Within r2SCAN with HSE06 band edges + a polaron self-interaction correction, the Er_Hf defect in HfZrO4 (HZO) (P-1) (an ordered alloy) (remark: a charge may not be stable; the host's gap may be too narrow; the carriers probably lie mostly on the host's atoms; this method missed its lab check; 4f levels left out) is found to have a (+1/0) defect level above the top of the valence band of 0.69 eV, a (+1/0) defect level below the bottom of the conduction band of 4.68 eV, a (0/-1) defect level above the top of the valence band of 0.71 eV and a (0/-1) defect level below the bottom of the conduction band of 4.67 eV.

The (N_O–F_O) defect complex in bixbyite yttrium oxide (in its lowest form at each charge) was studied in DD-r2SCAN (remark: its two charges lie on unlike sites or axes; not checked against measurements), where its (+1/0) defect level above the top of the valence band equals 2.97 eV, its rate of change with pressure of E_T − E_V for the (+1/0) level equals -1 meV/GPa and its pressure coefficient of E_C − ε(+1/0) equals 30 meV/GPa.

Within HISS, Pt on Ge's site in diamond-cubic Ge (Fd-3m) (net spin 1 μB at charge +1 and 0 μB at charge 0) (remark: the spin is unsure; such values missed their lab check) is found to have an E_em for electron capture at q = +1 (vertical, if radiative) of 0.82 eV, a vertical photoionisation energy for electron release from charge state 0 of 1.05 eV and a vertical valence-band-to-defect transition energy, initial charge +1 of 0.25 eV.

Within optB88-vdW//r2SCAN+rVV10, the reaction O-H* + RuCpEt(CO)2 → O-Ru(C5H5)(CO)2* + C2H6 (RuCpEt(CO)2 = dicarbonyl(cyclopentadienyl)(ethyl)ruthenium) on a-TiO2 with a surface OH coverage of 4.1 per nm² (1.46 nm² cell) (remark: not checked against measurements; one patch of a glass that a learned potential made) is found to have a final-state energy with products adsorbed, relative to reactants at infinite separation of -1.66 eV, a reaction energy to the fully separated products, referenced to the separated reactants of -1.27 eV and a desorption energy of the gaseous by-product of 0.38 eV.

Within HSE06, O vacancy with added H near the amorphous Al2O3/amorphous InGaZnO4 interface (1.4 Å into the amorphous Al2O3 from interface 2) (remark: one site in one model; a nearby site is lower; a lower state of another sort isn't counted; a lower structure may be missing; the passivant doesn't stay bonded at the defect; includes a wider rearrangement of the stack; its depth differs with its charge; not checked against measurements) is found to have a defect passivation energy, H2 molecule reference, mid-gap Fermi level of amorphous InGaZnO4 (negative = energy released) of -1.48 eV.

Within r2SCAN + Kubo-Greenwood on PBEsol geometries, randomly placed Al atoms on Ru sites in Ru (ruthenium) (P63/mmc) (12.0 per 100 lattice sites, atoms at rest, averaged over directions) (remark: not checked against measurements) is found to have a residual resistivity ρ_0 of 73.0 μΩ·cm and a ratio of residual resistivity ρ_0 to defect content of 6.1 μΩ cm per % of sites.

Within scalar-relativistic r2SCAN, an isolated pair of neutral S and Ca atoms (lowest electronic state found) is found to have an energy of the highest occupied orbital at an internuclear distance of 1 Å of -2.88 eV, an energy of the highest occupied orbital at an internuclear distance of 1.1 Å of -2.17 eV, an energy of the highest occupied orbital at an internuclear distance of 1.2 Å of -2.97 eV, an energy of the highest occupied orbital at an internuclear distance of 1.3 Å of -2.74 eV, an energy of the highest occupied orbital at an internuclear distance of 1.4 Å of -3.15 eV and an energy of the highest occupied orbital at an internuclear distance of 1.5 Å of -2.85 eV.

Within ωB97M-V//ωB97X-D3(BJ), the gas-phase reaction e + IrH2F → IrHF + H⁺ + 2e (remark: not checked against measurements; a ground state's spin is unsure) is found to have a thermodynamic threshold energy at 0 K of 16.54 eV.

The (H_i–B_Si) defect complex in β-silicon nitride (net spin 0 μB at charge 0 and 1 μB at charge -1, in a metastable form at charge 0) was studied in DD-r2SCAN (remark: a lower electronic state was found; one charge is never the lowest (negative U); from an extrapolated curve; such values missed their lab check), where its relaxation energy in charge state -1, from the equilibrium geometry of charge state 0 equals 2.56 eV.

Within scalar-relativistic r2SCAN, the isolated neutral Mo–Ru diatomic system (lowest electronic state found, the interaction energy over the bare nuclei's repulsion) (remark: not checked against measurements) is found to have a φ(r = 0.3 Å) of 0.123, a φ(r = 0.35 Å) of 0.0982, a φ(r = 0.4 Å) of 0.0787, a φ(r = 0.45 Å) of 0.0622, a φ(r = 0.5 Å) of 0.0501 and a φ(r = 0.6 Å) of 0.0341.

Within B3LYP-D4/C-PCM, the third transition state in the aqueous cleavage of the B-O bond of B(OH)2-OSi(OH)3 (a cluster model of borosilicate glass) by water (helped by F⁻) (3 further explicit waters, etchant at 1 mol/L, associative path; at this point: B-O breaks and H transfer) is found to have a B–O_LG distance (LG: leaving group) of 1.672 Å and a magnitude of the imaginary frequency ν‡ of 172 cm-1.

Dissolved Na in TaSi2 (tantalum disilicide) (P6222) (rich limits set by the pure elements or spontaneous vacancies, ignoring other compounds) was studied in r²SCAN (remark: not checked against measurements), where its equilibrium activation energy for diffusion by the interstitial mechanism, relative to its most stable site (Ta-rich limit) equals 5.14 eV and its equilibrium activation energy for diffusion by the interstitial mechanism, relative to its most stable site (Si-rich limit) equals 4.97 eV.

Within transition-state theory on r2SCAN+rVV10, RuO4 adsorbed on a full inhibitor layer of pivalic acid (bound by tBuCOOH + OH* → C5H9O2* + H2O; 2.8 per nm²) on a-SiO2 with a surface OH coverage of 4.1 per nm² (1.45 nm² cell) (remark: not checked against measurements; one patch of a glass that a learned potential made; the slab has a lower form; with estimated vibrations) is found to have an Arrhenius activation energy of molecular desorption at 250 °C of 0.46 eV, a log₁₀ of the Arrhenius prefactor for desorption of the intact molecule, in s⁻¹, at 250 °C of 15.4, a log10 of the molecular desorption rate constant in s⁻¹ at 150 °C of 9.9, a log10 of the molecular desorption rate constant in s⁻¹ at 250 °C of 11.0 and a log10 of the molecular desorption rate constant in s⁻¹ at 350 °C of 11.7.

CH3CCH(ads) → CH3CC(ads) + H(ads) on Al-terminated θ-phase CuAl2(001) was studied in harmonic transition-state theory on r2SCAN+rVV10//rev-vdW-DF2 (remark: the same calculation in rev-vdW-DF2 missed its lab check on barriers), where its log10(k_1/s⁻¹), forward step, T = 200 °C equals -3.3, its log10(k_1/s⁻¹), forward step, T = 300 °C equals -0.3, its log10(k_1/s⁻¹), forward step, T = 400 °C equals 1.8 and its log10 of the reaction probability per gas-surface collision at 300 °C equals 0.0.

Within r2SCAN+rVV10, Sn-doped m-HfO2 (P21/c), 6.25 cat% Sn (clamped to the polar phase's (001) plane at -2% biaxial strain, in its own lowest orientation, one quasi-random Hf30Sn2O64 cell) is found to have an effective coordination number (ECN) of Sn of 6.4, a d_mean(Sn), bond length of 2.090 Å, an effective coordination number (ECN) of Hf of 6.7, a d_mean(Hf), bond length of 2.108 Å, an effective coordination number (ECN) of O of 3.4 and a d_mean(O), bond length of 2.107 Å.

Within r2SCAN-D4/SMD//B3LYP-D4, the wet chemical oxidation of the Ge-Si bond in SiGe (cluster model Ge(SiH3)(OH)2-SiH3) by aqueous H2O2 (4 further explicit waters, etchant at 1 mol/L, multistep oxidation) (remark: this method missed its lab check) is found to have a G(reactant complex) − G(separated reactants) at 25 °C of 10.3 kJ mol⁻¹, a G_rel (intermediate, scissile bond intact, 25 °C, zero at separated reactants) of 61.6 kJ mol⁻¹, a Gibbs energy of the second transition state relative to the separated reactants (Ge-O forms, Ge-Si breaks, O-O breaks and 3 H transfers, 25 °C) of 50.1 kJ/mol and a relative Gibbs energy of the post-reaction complex (25 °C, separated reactants as zero) of -437.6 kJ mol⁻¹.

one Au atom on defect-free freestanding single-layer 1T-HfSe2 was studied in HSE06+rVV10 on r2SCAN+rVV10 geometries (remark: the same calculation in r2SCAN+rVV10 missed its lab check; may not be converged), where its E_ads at the most favorable site, referenced to the isolated atom, positive for binding equals 1.26 eV and its energy at the top of the pass-through barrier, relative to the atom far from the sheet equals 0.47 eV.

Within HSE06, the (V_O–C_O) defect complex in monoclinic gallium oxide (charge +1, spin 1/2, on the O site with 3 Ga at a mean 1.91 Å and the O site with 4 Ga at a mean 2.01 Å, about Cs symmetry, nucleus: Ga with 4 O at 1.84 to 1.88 Å, 3.17 Å from the atom with the most spin) (remark: this charge is never the stable one; the isotropic part lacks core polarization) is found to have a smallest-magnitude principal value of the ⁶⁹Ga hyperfine tensor of -11.3 MHz, an intermediate-magnitude principal value of the ⁶⁹Ga hyperfine tensor of -12.4 MHz and a gallium-69 hyperfine parameter along the principal axis of strongest coupling of -13.0 MHz.

The step along [1-11] on the (110) surface of Mo (molybdenum) (Im-3m) (unreconstructed, one layer high, from the vicinal (4 3 -1) surface with terraces 8.9 Å wide, mean over the Mo atoms with 10 neighbours within 3.25 Å) was studied in PBEsol, where its displacement Δz from the ideal bulk site along the outward normal of the vicinal surface equals -0.09 Å, its average change from bulk in the lengths of bonds to neighboring atoms equals -1.4 % and its occupied d-band center relative to the Fermi level equals -2.36 eV.

An O atom (bonded to 2 Ga and 1 Zn; 3.08 Å from the defect) at an O vacancy holding two H (charge 0; as two H on metals; the missing O was bonded to 2 Ga and 2 Zn; nearest metals Zn at 1.8 Å, Ga at 2.0 Å, Ga at 2.1 Å, Zn at 2.3 Å and Ga at 3.3 Å) in amorphous Ga-Zn oxide (Ga:Zn = 5:1) was studied in HSE06 on r2SCAN geometries (remark: such values missed their lab check; a learned potential made the glass), where its NQCC C_Q for ¹⁷O equals 5.97 MHz.

Within r2SCAN+rVV10, HCl adsorbate on a clean CoSi2(111) substrate ending in a Si/Co/Si trilayer (coverage 0.91 per nm², intact) is found to have a smallest interatomic distance between non-bonded adsorbate H and surface Co atoms of 2.71 Å and a largest Δd(Cl-H) on adsorption of 0.019 Å.

Within r2SCAN with semicore states, an O atom (bonded to 1 In and 2 Ga at 1.85 to 2.14 Å) (the higher in coupling of 2 such) in amorphous indium gallium zinc oxide with an atomic ratio of In:Ga:Zn = 1:3:2 (defect-free, quenched sample 7) (remark: such values missed their lab check; a learned potential made the glass) is found to have a NQCC C_Q for ¹⁷O of 5.75 MHz.

a free-standing HfO2 slab (parent phase: polar orthorhombic Pca21, orientation: (110), cation layers: 8) (polar axis c, with 1 × (O replaced by NH) on each face per 36 Å² cell) was studied in HSE06 on r2SCAN+rVV10 geometries (remark: not checked against measurements; sensitive to the arrangement of H; the k-mesh can miss a band edge), where its bulk-referenced electron affinity (average of the two surfaces) equals 0.64 eV.

Hf7P4 (C2/m) was studied in optB88-vdW//rev-vdW-DF2 (remark: not checked against measurements), where its harmonic formation enthalpy at 298 K relative to solid Hf and black P equals -1.057 eV atom⁻¹.